Simulation summary

SrSmCoO4 (I4mm) by r2SCAN+U -> formation energy -2.72 eV/atom
NaDyS2 (R-3m) by the Bethe-Salpeter equation for an X-ray absorption spectrum (on r2SCAN's bands) -> cross-section at the first peak of the S K edge by the Bethe-Salpeter equation 0.21 Mb
lutetium titanium oxide LuTiO3 (Pnma) by r2SCAN+U (remark: without scattering by spins) -> lattice thermal conductivity along a at 300 K by the Boltzmann equation in r2SCAN+U 5.06 W/(m K), lattice thermal conductivity along b at 300 K by the Boltzmann equation in r2SCAN+U 4.09 W/(m K), lattice thermal conductivity along c at 300 K by the Boltzmann equation in r2SCAN+U 4.32 W/(m K), lattice thermal conductivity in its best direction at 300 K by the Boltzmann equation in r2SCAN+U 5.06 W/(m K), mean lattice thermal conductivity with one isotope of each element at 300 K by the Boltzmann equation in r2SCAN+U 4.51 W/(m K)
cobalt gallium germanide Co4Ga3Ge (R3), temperature: 300 by Boltzmann equation in r2SCAN (remark: without scattering by electrons or spins; metallic, and in good metals electrons carry most of the heat; the lattice part leaves out scattering by electrons, so may be too high) -> mean lattice thermal conductivity at 300 K by the Boltzmann equation in r2SCAN 3.19 W/(m K), lattice thermal conductivity in its worst direction at 300 K by the Boltzmann equation in r2SCAN 3.10 W/(m K), ratio of the best direction's lattice thermal conductivity to the worst's at 300 K by the Boltzmann equation in r2SCAN 1.08